Cu3SbTe2S2 (P1) by LDA => density of states within about 0.4 eV of the Fermi energy 0.435 states/eV per atom
Ba3ZrTa2O9 (P4/mmm), neutral Zr interstitial, 30-atom cell by WC => density of states within about 0.4 eV of the Fermi energy 0.258 states/eV per atom
monoclinic Sc2CoSi2 (No. 12), bismuth replacing silicon (next to 1 Co, 7 Sc and 1 Si), x_Bi = 25% by HSE06 => density of states within about 0.4 eV of the Fermi energy 0.403 states/eV per atom
cubic Ca2AgIn (No. 225), neutral antisite silver on the indium sublattice, supercell size: 32 atoms by PBEsol => density of states within about 0.4 eV of the Fermi energy 0.624 states/eV per atom
MgTiPdIn (P4mm), neutral Ti-on-In antisite, 32-atom cell by r²SCAN+SOC => density of states within about 0.4 eV of the Fermi energy 0.755 states/eV per atom
tetragonal NbRu2Pt (No. 123), neutral platinum vacancy defect, supercell size: 32 atoms by HSE06 => density of states within about 0.4 eV of the Fermi energy 0.560 states/eV per atom
cubic La6In2CO (No. 225) by LDA => density of states within about 0.4 eV of the Fermi energy 0.551 states/eV per atom
tetragonal MnIrPt2 (No. 123) by mBEEF => density of states within about 0.4 eV of the Fermi energy 0.742 states/eV per atom, maximum spin magnetic moment on a single atom 3.860 Bohr magnetons
orthorhombic Fe2CrMn (No. 71) by r2SCAN (remark: doubtful) => density of states within about 0.4 eV of the Fermi energy 1.024 states/eV per atom, spin polarisation in the vicinity of the Fermi level -13.86 %, Hill-averaged shear modulus GH 35.13 GPa, Young's modulus (Voigt–Reuss–Hill average) 93.92 GPa, maximum spin magnetic moment on a single atom 2.958 Bohr magnetons, Poisson's ratio (Voigt–Reuss–Hill average) 0.337
orthorhombic TiCoGe (No. 62) by BEEF-vdW => density of states within about 0.4 eV of the Fermi energy 0.810 states/eV per atom
RuRh2NiAl4 (P4mm), neutral Rh vacancy (8-fold site), 32-atom cell by r²SCAN-L => density of states within about 0.4 eV of the Fermi energy 0.359 states/eV per atom
hexagonal Ba5InAl5 (No. 187), neutral carbon interstitial, supercell size: 33 atoms by r²SCAN+SOC => density of states within about 0.4 eV of the Fermi energy 0.611 states/eV per atom
tetragonal Ti2Nb5Mo (No. 139) by TM => density of states within about 0.4 eV of the Fermi energy 1.449 states/eV per atom
orthorhombic WVO4 (No. 31) by r2SCAN => density of states within about 0.4 eV of the Fermi energy 0.310 states/eV per atom, spin polarisation in the vicinity of the Fermi level 45.29 %, maximum spin magnetic moment on a single atom 1.467 Bohr magnetons
rhombohedral LaYSbBi (No. 160) by HSE06 => density of states within about 0.4 eV of the Fermi energy 0.111 states/eV per atom
hexagonal InBi (No. 187) by r²SCAN+SOC (remark: doubtful: the cells may differ in a second way, such as a distortion that only some of them made, so their differences needn't come from the stated change) => density of states within about 0.4 eV of the Fermi energy 0.485 states/eV per atom